crystal; symmetry; system; theory; remark; result; measured
MoSi₂C₃; P6₃mc; -; PET-OMat-S (machine-learned potential); -; bulk modulus 203 GPa; -
CdHg₃Te₄; P4̄m2; [100]–[001] shear strain: +1.5%; Stillinger-Weber (force field); -; "E_strain 0.449 meV atom⁻¹; τ_shear 0.293 GPa"; -
Fe3PbSeO8; Fdd2; -; PBE+U; -; mean atomic volume 13.6 Å³ per atom; -
Mg₂GeSiN₄; Pc; +1.5% [001] uniaxial strain, lateral dimensions fixed; LDA; -; computed minimum vertical band gap 3.366 eV; -
LiMg₂Ag; Fm3̄m; -; MACE-MPA-0 (machine-learned potential); -; mean atomic volume 18.6 Å³ per atom; -
shandite-type Rh₃Pb₂S₂; -; -; GGA-PBEsol; -; mean atomic volume 18.6 Å³ per atom; -
L10 NiFe; P4/mmm; -; r²SCAN; -; "N(E) within ~0.2 eV of EF 0.552 states/eV per atom; mean carrier speed at the Fermi energy 5.473 10⁵ m/s; spin polarisation near the Fermi level -52.64 %; maximum atom-resolved spin moment 2.840 Bohr magnetons"; Fe0.5Ni0.5 (alloy, Fm-3m): ordered moment = 2.6 μB (for Fe, neutron diffraction and magnetometry)
perovskite gadolinium scandium oxide; -; +0.8% [010] uniaxial strain; GGA-PBEsol; -; electron band mass 3.51 m₀; -
vanadium trifluoride (VF₃); R3̄c; -; WC; doubtful; "N(E) within ~0.4 eV of EF 0.639 states/eV per atom; spin polarisation near the Fermi level 100 %"; -
CoZn₅O₆; P3m1; -; LDA; doubtful: it includes the strain energy of another functional's geometry; enthalpy of formation -1.51 eV/atom; -
HfZrTi₂O₈; I4̄; -2.4% isotropic strain within the (001) plane; GGA-PBE; -; mean atomic volume 10.6 Å³ per atom; -
LiAgF4; P21/c; -; GGA-PBEsol; -; mean atomic volume 13.4 Å³ per atom; -
TiCo₆Ge₃Si₃; P6̄m2; -; GGA-PBEsol; -; N(E) within ~0.4 eV of EF 0.725 states/eV per atom; -
Ga₃P₂As; P3m1; -; GGA-PBEsol; doubtful; electron band mass 0.09 m₀; -
Cs2ClBr; P4mm; -1.5% biaxial strain in the (001) plane; GGA-PBE; -; "E_strain 2.342 meV atom⁻¹; mean in-plane stress (negative in compression) -0.519 GPa"; -
Lu₃CuS₃Te₂; P6̄2m; +3% isotropic strain within the (101̄0) plane; LDA; -; computed minimum vertical band gap 1.450 eV; -
Cs₄ZrSnI₁₂; R3̄m; +1.5% isotropic strain within the (112̄0) plane; GGA-PBE; -; "c 42.21 Å; mass density 4.230 g/cm³; average nearest-neighbor distance 3.193 Å; smallest first-neighbour distance of tin 2.910 Å; d_max from Sn to its first coordination shell 2.917 Å; out-of-plane strain ε⊥ for the (112̄0) orientation -0.913 %"; -
C15 ZrV₂; Fd3̄m; +1% (110) biaxial strain, out-of-plane dimension fixed; AM05; -; computed E_gap 0.00 eV; unstrained ZrV2 (Fd-3m): band gap = 0 eV (a metal, no gap)
Nd₃Fe₂₀Ge₆; Fm3̄m; -; GGA-PBE; -; a 11.96 Å; -
TiMoCN; R3m; -; PET-MAD-S 1.6 (machine-learned potential); -; "polycrystalline shear modulus in the Voigt-Reuss-Hill approximation 129.0 GPa; Young's modulus (Voigt–Reuss–Hill average) 334.9 GPa; stiffness matrix element C11 425.4 GPa; stiffness matrix element C12 188.8 GPa; stiffness matrix element C13 205.9 GPa; stiffness matrix element C33 440.8 GPa"; -
CuGaSi; P4/nmm; -; GGA-PBE; -; computed E_gap 0.00 eV; -
CoPt2NiAl4; I4mm; +2% biaxial strain in the (001) plane; r²SCAN; -; computed E_gap 0.00 eV; -
Al₃Se₂S; -; free-standing 2D crystal; GGA-PBEsol; doubtful; ionization potential 5.63 eV; -
AuScNI; R3m; -; r2SCAN+D3(BJ); -; enthalpy of formation -0.66 eV/atom; -
La₂Au₂GeIn; P3m1; -; GGA-PBE; -; N(E) within ~0.2 eV of EF 0.659 states/eV per atom; -
HfZrTiN₃; C2/c; -; MACE-MPA-0 (machine-learned potential); -; "polycrystalline shear modulus in the Voigt-Reuss-Hill approximation 129.9 GPa; Young's modulus (Voigt–Reuss–Hill average) 334.1 GPa; frequency of the highest optical mode at Γ in the computed cell 548.9 1/cm; total-energy difference E − E(ordered Imm2) -3.050 meV atom⁻¹; νH 0.286; longitudinal sound speed in the polycrystalline material 7.003 km s⁻¹"; -
TaVO₄; Cmmm; +1.6% isotropic strain within the (001) plane; r²SCAN; -; "DOS at the Fermi level 0.293 states/eV per atom; spin polarisation near the Fermi level 100 %; maximum atom-resolved spin moment 1.842 Bohr magnetons"; -
PbGa₂H₂; P3̄m1; -; PET-OMat-S (machine-learned potential); -; bulk modulus 40 GPa; -
Ge₂SSe; R3̄m; -; GGA-PBEsol; -; mean atomic volume 20.2 Å³ per atom; -
SbB₃N₄; C2/m; -; LDA; -; enthalpy of formation -0.99 eV/atom; -
Al₃Ta₃N₈; P6̄; under an applied pressure of 5 GPa; GGA-PBE; -; computed E_gap 0.63 eV; -
In₃GaO₆; R3; -; mBJ; -; computed E_gap 3.12 eV; -